{"formula": "Ag9Pd5", "sg": "P3m1", "xc": "DFT (PBEsol)", "volume [Å³/atom]": 15.8}